Simulation summary

According to PBE, Co3RuSi4 in R3 has an electronic DOS in a window of about ±0.4 eV centered on the Fermi energy of 0.513 states/eV per atom, a spin polarization P close to the Fermi level of -27.50 % and a highest spin moment of any atom of 0.298 μ_B.

At the PBE level, LuCu5 in I-4m2 (under -2% of biaxial strain in the (001) plane) shows an electronic DOS in a window of about ±0.4 eV centered on the Fermi energy of 0.453 states/eV per atom.

At the WC level, a substitutional Y impurity at the Hf site in L12 Ir3Hf (1 in 8) shows an electronic DOS in a window of about ±0.4 eV centered on the Fermi energy of 0.741 states/eV per atom.

According to PBEsol, VWNb2O8 in P2/m has an electronic DOS in a window of about ±0.4 eV centered on the Fermi energy of 0.483 states/eV per atom, a spin polarization P close to the Fermi level of 26.11 % and a highest spin moment of any atom of 1.304 μ_B.

At the r2SCAN level, a substitutional Ge impurity at the P site (4-fold site) in AlB2P2As in Cm (under +3% of biaxial strain in the (10-10) plane (on the ordered crystal's own axes), 1 in 8) shows an electronic DOS in a window of about ±0.4 eV centered on the Fermi energy of 0.152 states/eV per atom.

According to PBE, a neutral Al-on-C antisite defect in AlTi2C MAX phase in P6_3/mmc (32-atom cell) has an electronic DOS in a window of about ±0.4 eV centered on the Fermi energy of 0.490 states/eV per atom.

According to revPBE, MoSnSeS3 in Pm has an electronic DOS in a window of about ±0.4 eV centered on the Fermi energy of 0.290 states/eV per atom.

According to PW91, Bi2CuZr6 in P-62m has an electronic DOS in a window of about ±0.4 eV centered on the Fermi energy of 0.824 states/eV per atom.

According to PBEsol, a neutral Si monovacancy (site 2 of 4) in Ni3PdSi4 in Pm (32-atom cell) has an electronic DOS in a window of about ±0.4 eV centered on the Fermi energy of 0.286 states/eV per atom.

At the PBE level, As substituting for C (site 2 of 3) in Ge5C3 in Cm (16.7% As) shows an electronic DOS in a window of about ±0.4 eV centered on the Fermi energy of 0.195 states/eV per atom.

According to LDA, a substitutional P impurity at the S site (site 3 of 4) in W3NbS8 in P-6m2 (1 in 24) (remark: doubtful) has an electronic DOS in a window of about ±0.4 eV centered on the Fermi energy of 0.263 states/eV per atom.

According to r2SCAN, a substitutional Al impurity at the Cu site in CuSn3O4 in P4mm (1 in 4) has an electronic DOS in a window of about ±0.4 eV centered on the Fermi energy of 0.137 states/eV per atom.

According to r2SCAN+D3(BJ), a substitutional Cl impurity at the S site (next to 3 Zr) in PtZrS2Se2 in P3m1 (1 in 8) has an electronic DOS in a window of about ±0.4 eV centered on the Fermi energy of 0.198 states/eV per atom.

According to PBE, a neutral Ti monovacancy in NiCoTiSi6 in P3m1 (36-atom cell) has an electronic DOS in a window of about ±0.4 eV centered on the Fermi energy of 0.321 states/eV per atom.

According to PBE, WSTe in P3m1 has an electronic DOS in a window of about ±0.4 eV centered on the Fermi energy of 0.059 states/eV per atom.

According to rev-vdW-DF2, a neutral Mo-on-W antisite defect in ordered W0.5Mo0.5Si2 in C2/m (36-atom cell) has an electronic DOS in a window of about ±0.4 eV centered on the Fermi energy of 0.119 states/eV per atom.

At the PBEsol level, a substitutional Nb impurity at the Zr site in cubic Laves phase V2Zr (1 in 8) shows an electronic DOS in a window of about ±0.4 eV centered on the Fermi energy of 1.615 states/eV per atom.

At the r2SCAN+D3(BJ) level, Mg4CdSeTe4 in R-3m shows an electronic DOS in a window of about ±0.4 eV centered on the Fermi energy of 0.056 states/eV per atom.

At the PBEsol level, a substitutional Zr impurity at the Hf site in ordered Hf0.5Ti0.5Ge in Pmma (25% Zr) shows an electronic DOS in a window of about ±0.4 eV centered on the Fermi energy of 0.534 states/eV per atom.

At the PW91 level, a neutral Nb-on-Ni antisite defect in NiNbSi in F-43m (24-atom cell) (remark: doubtful) shows an electronic DOS in a window of about ±0.4 eV centered on the Fermi energy of 0.549 states/eV per atom.

At the PBEsol level, a substitutional Zr impurity at the Sc site in Cu2ScN2Cl in P-6m2 (1 in 4) shows an electronic DOS in a window of about ±0.4 eV centered on the Fermi energy of 0.740 states/eV per atom.

According to r2SCAN+D3(BJ), a neutral Mo-on-Nb antisite defect (site 1 of 2) in ReMoNb2S8 in Pmm2 (24-atom cell) (remark: doubtful) has an electronic DOS in a window of about ±0.4 eV centered on the Fermi energy of 0.133 states/eV per atom.

At the r2SCAN+D3(BJ)-ATM+SOC level, a substitutional Hf impurity at the Ta site (site 1 of 2) in ordered Ta0.6Nb0.4C in R-3m (16.7% Hf) shows an electronic DOS in a window of about ±0.4 eV centered on the Fermi energy of 0.312 states/eV per atom.

At the LDA level, a substitutional Sc impurity at the Zr site in Mo2Zr in I4_1/amd (under -0.8% of biaxial strain in the (001) plane, 12.5% Sc) shows an electronic DOS in a window of about ±0.4 eV centered on the Fermi energy of 0.652 states/eV per atom.

At the WC+SOC level, a substitutional Sn impurity at the As site (next to 6 Sb) in LaSb2As3 in Amm2 (under +1.5% of biaxial strain in the (10-10) plane (on the ordered crystal's own axes), 16.7% Sn) shows an electronic DOS in a window of about ±0.4 eV centered on the Fermi energy of 0.480 states/eV per atom.

At the LDA level, Mo2Ta2SSe7 in P3m1 shows an electronic DOS in a window of about ±0.4 eV centered on the Fermi energy of 0.366 states/eV per atom.

At the PBEsol level, TiAl in P-6m2 shows an electronic DOS in a window of about ±0.4 eV centered on the Fermi energy of 1.072 states/eV per atom.

According to PBEsol, alpha-tantalum metal has an electronic DOS in a window of about ±0.4 eV centered on the Fermi energy of 1.273 states/eV per atom.

According to r2SCAN, a substitutional C impurity at the N site in zirconium mononitride (ZrN) in I4/mmm (under -3% of biaxial strain in the (001) plane, 25% C) has an electronic DOS in a window of about ±0.4 eV centered on the Fermi energy of 0.251 states/eV per atom.

According to r2SCAN, NiCo2TiSi5 in Imm2 has an electronic DOS in a window of about ±0.4 eV centered on the Fermi energy of 0.361 states/eV per atom.

According to r2SCAN+rVV10, PtSeTe in P3m1 has an electronic DOS in a window of about ±0.4 eV centered on the Fermi energy of 0.297 states/eV per atom.

According to PBE+D3(BJ), Si substituting for As (site 2 of 2) in Ga3NAs2 in P3m1 (1 in 8) has an electronic DOS in a window of about ±0.4 eV centered on the Fermi energy of 0.136 states/eV per atom.